DFT results

formula; symmetry; method; orientationally averaged effective hole mass (harmonic average) [m0]
TiSi2C3; I-4m2; mBJ; 0.782